Simulation summary

H-terminated GaN(0001), reaction H* + H* → H2(g) (recombinative desorption) at two neighbouring top atoms (In-H and Ga-H), H on three top atoms in four, 1.05 nm² cell | r²SCAN+rVV10 (remark: this method missed its lab check on barriers) | ΔE‡: 1.49 eV | ΔE‡_rev (adsorbed products): 0.09 eV | overall activation energy, largest rise from any state to a later one, with desorption included: 1.60 eV